DFT results

Formula	Space group	Method	Remark	Enthalpy of mixing ΔH_mix from the R3 end members TlInCl3 and TlInBr3 [meV per atom]
TlInBr2Cl	P1, triclinic	LDA	doubtful: it includes the strain energy of another functional's geometry	0.767